First-principles data

gaseous Si(SiH3)Cl3, name: trichloro(silyl)silane / binary-encounter-Bethe (BEB) theory on G0W0 levels//ωB97X-D3(BJ) (remark: not checked against measurements) / σ_ion (total, electron impact, 100 eV): 16.4 Å² / σ_ion (total, electron impact, 200 eV): 12.4 Å² / σ_ion (total, electron impact, 500 eV): 6.97 Å² / σ_ion (total, electron impact, 1000 eV): 4.15 Å²
hydroxylated (001) face of monoclinic-phase HfO2 bearing 7.6 bridging OH groups per square nanometer, surface Hf atom (bonded to 6 O, and to O of the adsorbate; 1.1 Å below the adsorbate-free surface's top heavy atom) beside intact adsorbed HCOOH, θ = 0.95 nm⁻² / HSE06 ΔSCF on r²SCAN+rVV10 geometries (remark: its lab check passed, but had no case like this; at best metastable, as a reacted form is lower; less sure for a transition metal in a compound) / Hf 4f7/2 CLS relative to the substrate component: 0.11 eV
bulk CaO (Fm-3m), etch reaction CaO(s) + 2 HCl(g) + TMEDA(g) → CaCl2(TMEDA)(g) + H2O(g) (TMEDA = tetramethylethylenediamine) / RPBE//r²SCAN+rVV10 (remark: only r2SCAN+rVV10 has a lab check's verdict) / overall ΔE per removed atom: -1.38 eV
wurtzite AlN with 16.7% Ca and 16.7% Zr on the cation sublattice, (0001) film, +2% biaxial strain, one Al32Ca8Zr8N48 SQS, lowest-barrier unconstrained switching path found, 48 f.u. / r²SCAN+rVV10 / transition-state volume per cation: 24.75 Å^3 / c/a at the transition state: 1.491 / calculated Eg (at the transition state): 2.27 eV
[Ga(C6H19N4)(OH)(H2O)2]³⁺(aq), octahedral, singlet, ligand bound by 3 amine N, protonated at amine N; ligand, in any protonation state: triethylenetetramine / ωB97M-V/SMD//B3LYP-D4 with no outer waters / orbital energy of the HOMO: -10.825 eV / LUMO eigenvalue (state may have diffuse character): 0.394 eV / ΔE_solv (continuum model): -1656.9 kJ mol⁻¹ / molecular dipole moment referenced to the center of mass: 5.95 D
zero-bias junction of FE Hf0.5Zr0.5O2(001) (Pca2_1) with N-terminated TiN(111) on both sides, thickness: 8 cation planes, alloy: ordered, electrodes: TiN (B1) strained to the film, model: abrupt single-domain, P reference: cubic fluorite / r²SCAN+rVV10 (remark: not checked against measurements; an electrode reconstructed) / film-center-to-bulk ratio of out-of-plane polarization: 126 %
Si(111), with one F on each top Si atom, recoil ejection of Si from the surface, kick along the outward normal to the Si atom, which has 4 Si-Si bonds to the surface and lies 2.36 Å below the highest atom, 1.15 nm² cell at 0 K / r²SCAN+rVV10 on r²SCAN geometries (remark: the same calculation in r2SCAN missed its lab check on differences between elements' cohesive energies) / E_removal (neutral Si to infinite separation, unrelaxed): 9.23 eV
ordered Hf0.5Zr0.5O2 (Pc), Al substitutional on Zr next to a Ga substitutional on Hf, polar orthorhombic phase, Hf and Zr in alternate (001) planes, charge -2, atom: Ga with 5 O at 1.90 to 2.13 Å, part of the defect / HSE06 ΔSCF on r²SCAN geometries (remark: such values missed their lab check, which had only other elements) / Ga 2p core-level binding energy shift relative to substitutional Ga on the Hf site in charge state -1: -0.07 eV
Mo_W defect in freestanding single-layer 2H-WSe2 at +4% biaxial strain / r²SCAN+rVV10 (remark: not checked against measurements) / neutral formation energy from bcc Mo and bcc W: -0.47 eV
gold at the coincidence interface joining the (111) face of copper to the tantalum-terminated (0001) face of trigonal Ta2N, one solute atom per 0.72 nm², with Ta2N strained -1.2% and -1.2% to fit a 13:9 surface-cell match at 13.9° rotation / RPBE (remark: not checked against measurements; an idealized interface, with no sites tried inside the Ta2N) / lowest segregation energy, referenced to a substitutional site in bulk Cu (negative values favour segregation): -0.22 eV
transition state for gas-phase ligand exchange between SiH2I2 and SiCl(CH3)3 to give SiH2ClI and SiI(CH3)3, S = 0 pathway / ωB97X-D3(BJ) / Si···I separation in the bond undergoing cleavage: 2.90 Å / Mayer bond order (MBO) of the Si–I bond being broken: 0.49 / Si···Cl separation in the bond undergoing cleavage: 2.44 Å / Mayer bond order (MBO) of the Si–Cl bond being broken: 0.50 / Si-Cl distance (forming bond): 2.15 Å / MBO(Si···Cl) for the bond being formed: 0.86
reaction Rh(acac)(cod)* → Rh(cyclo[CH2CH2CHCHCH2CHCHCH])(acac)* + H* on Rh(211) precovered with 1.1 acac per nm², 1.78 nm² cell, acac: acetylacetonate, cod: 1,5-cyclooctadiene / r²SCAN+rVV10//rev-vdW-DF2 (remark: the same calculation in rev-vdW-DF2 missed its lab check on clean surfaces' barriers; the slab's lower magnetic state isn't used) / reaction barrier measured from the adsorbed reactant: 0.46 eV / energy of the activated complex relative to the reactant in the gas phase: -3.74 eV
amorphous In-Zn-O with In:Zn = 1:3, Zn atom (bonded to 4 O; 3.18 Å from the defect) at interstitial H (charge +1; as a hydroxyl; nearest metals Zn at 2.3 Å, In at 2.5 Å, In at 2.5 Å, In at 2.7 Å and In at 2.8 Å) / DFT-r2SCAN (remark: not checked against measurements; a learned potential made the glass; without the cell's charged background, about 0.2 eV higher per unit of positive charge; with the core hole its sign may differ) / ΔEB(Zn 1s, initial state) with respect to the pristine-film Zn average: -0.13 eV / defect-induced initial-state shift in the Zn 1s binding energy of the same atom: 0.08 eV
*CH3N → *CH2N + *H on the Co/Si-terminated CoSi2(110) facet / optB88-vdW//rev-vdW-DF2 (remark: not checked against measurements) / ΔrE for separately adsorbed species: 0.77 eV
a-InGaZnO4 terminated by OH at an areal density of 6.9 nm⁻², band of the Ga-O stretch of OH bonded to Ga (one mode per cell) at the reacting site before the step O-SiH2(NEt2)* + H2O → O-SiH2(OH)* + HNEt2 (earlier: SiH2(NEt2)2 binds at O-H and loses NEt2 as HNEt2), computational cell 1.2 nm² in area / r²SCAN+rVV10 (remark: one small patch, and a learned potential made the glass) / mean length of the bonds involved in the stretch: 1.825 Å / Cartesian interatomic force constant along the bond: 16.2 eV/Å²
CH3N(CH2)CH2CH2N(CH3)CH3 adsorbed on Al-terminated Ni2Al3(10-11) / RPBE//rev-vdW-DF2 (remark: the same calculation in rev-vdW-DF2 missed its lab check) / formation energy relative to CH4(g), NH3(g) and H2(g): 6.89 eV
Al(CH3CH(CH2)CH3)(Cp)(ads) → Al(Cp)(ads) + CH3CH(CH2)CH3(ads) on NiAl(100) (Al termination) / rev-vdW-DF2 (remark: this method puts whole depositions too far uphill; an adsorbate's ring lies on the surface, and has nearly left its metal) / ΔrE for separately adsorbed species: -0.35 eV
wurtzite aluminum nitride (P6_3mc), Ca substitutional on Al next to a Mg substitutional on Al, minimum-energy configuration at every charge state / DFT-r2SCAN (remark: the spin is unsure; not checked against measurements) / lowest principal elastic dipole moment at charge 0 (positive sign: defect expands the lattice): 16.5 eV / middle principal value of the elastic dipole tensor Pij at q = 0 (positive = expands the crystal): 24.7 eV / largest principal value of the elastic dipole tensor in charge state 0 (positive for lattice expansion): 25.2 eV
rhombohedral yttrium oxyfluoride (R-3m), Er substitutional on Y / G0W0@r²SCAN + r²SCAN relaxation energies (remark: a charge may not be stable; the carriers may be the host's own; the host's gap may be too narrow; the carriers probably lie mostly on the host's atoms; not converged with the cell's size; not checked against measurements; 4f levels left out) / double acceptor level (1-/2-) above Ev: 7.00 eV
copper (Cu) (Fm-3m), brittle cleavage along a (100) sheet of Ta solutes occupying Cu lattice sites, 3.92 Ta atoms/nm² (1 per 4 primitive surface cells), charge-neutral supercell, cleaved between atomic layers 1.79 Å apart / DFT-r2SCAN / normal traction Tn at rigid opening δ = 2.2 Å: 5.40 GPa
AlH(CH3)2 on Al-terminated θ-CuAl2(001) with 6.8 preadsorbed I atoms per nm², slab area 1.46 × 10⁻¹⁴ cm² per cell / optB88-vdW//rev-vdW-DF2 (remark: the same calculation in rev-vdW-DF2 missed its lab check on clean surfaces; the surface itself rearranges; an adsorbed state may be short-lived) / adsorption energy (negative values indicate binding): -1.19 eV
amorphous Ga-Zn-O with Ga:Zn = 1:2, Zn atom (bonded to 4 O; 3.65 Å from the defect) at an O vacancy (charge +2; the missing O was bonded to 4 Zn; nearest metals Zn at 2.2 Å, Zn at 2.6 Å, Zn at 2.8 Å, Ga at 3.1 Å and Zn at 3.3 Å) / DFT-r2SCAN (remark: such values missed their lab check; a learned potential made the glass; includes a lasting rearrangement of the glass) / ⁶⁷Zn quadrupole coupling C_Q (eQV_zz/h): 25.2 MHz / EFG asymmetry parameter η: 0.38
amorphous In-Ga-O with In:Ga = 1:2, O atom (neighbours Ga at 1.83 Å (which has 4 O), Ga at 1.85 Å (4 O), In at 2.09 Å (6 O); 3.5 Å from the defect) at an O vacancy (charge +2; the missing O was bonded to 1 In and 2 Ga; nearest metals In at 2.4 Å, Ga at 2.5 Å, Ga at 2.6 Å, Ga at 2.8 Å and Ga at 3.2 Å), spectral broadening 1 eV, measured ZnO peak used as the energy calibration standard / r²SCAN with a full core hole (remark: such values missed their lab check; a learned potential made the glass; includes a lasting rearrangement of the glass) / O K-edge XANES onset energy at σ = 0.25 Mb: 532.74 eV / centroid energy of the O K-edge absorption spectrum between 528 and 548 eV: 538.90 eV / location of the 1st of 3 maxima in the O K-edge absorption cross-section: 535.0 eV / energy of the 2nd of 3 maxima in the oxygen K-edge X-ray absorption spectrum: 538.8 eV / energy of the 3rd of 3 peaks in the O K-edge XAS spectrum: 544.8 eV
bare (110) surface of RuAl, ordered monolayer of the phosphonic acid C2H7O3P (R-PO(OH)2 → RPO3H* + ½ H2, R = ethyl), 3.99 molecules/nm², 1 per cell / rev-vdW-DF2 (remark: not checked against measurements; r2SCAN+rVV10's magnetism here may be an artefact) / average reaction energy per adsorbate (uncoated surface and gas as reference, negative = favourable): -2.09 eV / area-normalized reaction energy with respect to the uncoated substrate and the vapor (negative values favorable): -8.3 eV/nm² / work function of the bare surface: 4.95 eV